First-principles data

amorphous In-Ga-Zn oxide (In:Ga:Zn = 3:1:1), O atom (bonded to 1 In, 1 Ga and 2 Zn at 1.94 to 2.15 Å), defect-free, quenched sample 1
functional: r2SCAN with semicore states
remark: such values missed their lab check; a learned potential made the glass
quadrupole coupling C_Q of ¹⁷O: -3.02 MHz

isolated O⁰–Ni⁰ atom pair, lowest state identified, atoms colliding head-on, vs. initial relative kinetic energy
functional: scalar-relativistic MP2
remark: not checked against measurements
distance of closest approach (at 1 eV): 1.247 Å
distance of closest approach (at 3 eV): 1.200 Å
distance of closest approach (at 10 eV): 1.102 Å
distance of closest approach (at 30 eV): 0.946 Å
distance of closest approach (at 100 eV): 0.734 Å
distance of closest approach (at 300 eV): 0.552 Å

bare Ru(0001), reaction tBuCOOH → O2CtBu* + H* (by O-H scission; tBuCOOH = pivalic acid), 1.01 nm² cell
functional: r2SCAN+rVV10
remark: this method missed its lab check on barriers
activation barrier (from the adsorbed state): 0.37 eV
transition-state energy (relative to the separated reactants): -0.90 eV

wurtzite GaN [P63mc], Ti on Ga's site, in its lowest form at each charge
functional: DD-r2SCAN
remark: not checked against measurements
lowest principal value of the elastic dipole (positive if it expands the crystal) (charge 0): 2.8 eV
middle principal value of the elastic dipole (positive if it expands the crystal) (charge 0): 4.7 eV
highest principal value of the elastic dipole (positive if it expands the crystal) (charge 0): 6.6 eV

C-doped monoclinic ZrO2 (P21/c) with 12.5% of cation sites substituted, stress-free, Zr28C4O64 SQS supercell, one configuration
functional: HSE06
remark: not checked against measurements
mean optical permittivity: 4.17

additional magnesium atom in the amorphous Si2N2O matrix, mean over the most stable site of each cell
functional: PBEsol on r2SCAN geometries
remark: not checked against measurements; a learned potential made the glass; the guest binds to a flaw of the glass in some cells; this method may prefer other sites
transition level above valence band (+2/0): 1.22 eV

acetic acid adsorbed on Mo(110), with half a layer of O in threefold hollows (2×1), 0.89 intact molecules per nm²
functional: vdW-DF2
shortest bond from adsorbate O to surface Mo: 2.28 Å

the gas-phase reaction CH3CH(CH3)CH3 → CH3C(CH2)CH3 + H2
functional: RPBE//PBE0-D3(BJ)
remark: not checked against measurements
reaction enthalpy at 298 K: 97.9 kJ/mol

isolated slab with 5 metal-atom layers built from bulk ferroelectric Pca21 HfO2 in the (111) orientation, polar axis ∥ c, H2O adsorbed on both sides (1 per side per 45 Å² cell), the positive side losing 1 H⁺ per cell to the negative side
functional: one-shot HSE06 on r2SCAN+rVV10 orbitals and geometries
remark: not checked against measurements; sensitive to the arrangement of H; the k-mesh can miss a band edge
electron affinity (from the bulk band edge, polarization's positive face): 1.55 eV
electron affinity (from the bulk band edge, polarization's negative face): 0.90 eV

O vacancy in the near-interface region of crystalline monoclinic HfO2(001) on amorphous SiO2, 6.2 Å into the amorphous SiO2 from interface 1, at a site bonded to 2 Si, Fermi level at the VBM of monoclinic HfO2, against O2 molecules
functional: r²SCAN
remark: one site in one model; includes a wider rearrangement of the stack; not converged with the cell's size; not checked against measurements
formation energy (charge +2): 2.17 eV

(Hf, C)-codoped rock-salt Al0.75Sc0.25N with 8.33% of the cations replaced by Hf and 8.33% of the anions by C, stress-free, Al32Sc12Hf4C4N44 SQS supercell, one configuration
functional: r2SCAN+rVV10
effective coordination number of N: 5.7
mean bond length of N: 2.103 Å
effective coordination number of C: 5.8
mean bond length of C: 2.122 Å

dissociation step *WO(CH3)F3 → *WOF3 + *CH3 on the (110) facet of W
functional: harmonic transition-state theory on optB88-vdW//rev-vdW-DF2
remark: the same calculation in rev-vdW-DF2 missed its lab check on barriers
log10 of the forward rate constant in s⁻¹ (200 °C): 7.4
log10 of the forward rate constant in s⁻¹ (300 °C): 8.4
log10 of the forward rate constant in s⁻¹ (400 °C): 9.2
log10 of the backward rate constant in s⁻¹ (300 °C, per site at unit coverages): -1.1

rutile TiO2 with 1 Sn for Ti in 8 formula units, (101) film clamped to the lattice of RuO2, space group P1
functional: PBEsol
remark: not checked against measurements; for one orientation of the dopants
lowest zone-center optical phonon (24-atom cell, no LO-TO splitting): 26 cm-1
highest zone-center optical phonon (24-atom cell, no LO-TO splitting): 817 cm-1

bare RuAl(110), Cl atom (bonded to W, and to Ru of the surface; one of 4 alike) of intact adsorbed WCl5, coverage 1.00 per nm²
functional: r2SCAN on r2SCAN+rVV10 geometries
remark: at best metastable, as a reacted form is lower
Bader charge of Cl (ground state): -0.50 e

perovskite-type SrTiO3 in which yttrium replaces 1 of the strontium atoms and aluminum replaces 1 of the titanium atoms in 8 formula units, single SQS, zero stress, space group P1, pseudocubic axes with a ≤ b ≤ c
functional: PBEsol on r2SCAN+rVV10 geometries
remark: not checked against measurements
mean Born effective charge of O along a: -3.05 e
mean Born effective charge of O along b: -3.06 e
mean Born effective charge of O along c: -2.97 e

gaseous SnFCl2, name: dichlorofluorotin
functional: binary-encounter-Bethe (BEB) theory on Hartree-Fock orbitals with an ωB97M-V threshold
peak total electron-impact ionization cross section: 9.95 Å²